Computed values

crystal, functional, active dopant at the surface [10¹⁹ cm⁻³]
60-nm-thick germanium with 4×10²⁰ Ga atoms/cm³ on a wafer with 1×10¹⁸ P atoms/cm³ following heat treatment at 700 °C for 0.9 s, VASP (LDA), 32.6